When As1 Ca1 Sr1 in No. 139 is calculated with the RPA on formation and cohesion (on PBEsol's orbitals), the RPA formation energy is -1.06 eV per atom and the RPA cohesive energy is 3.01 eV per atom.